HSE gives orthorhombic BaSrSnTiO6 in Pmm2, orthorhombic (remark: doubtful: it includes the strain energy of another functional's geometry) an energy of mixing ΔE_mix (reference states: Ba2SnTiO6 and Sr2SnTiO6, both in space group P4mm) of 4.242 meV per atom.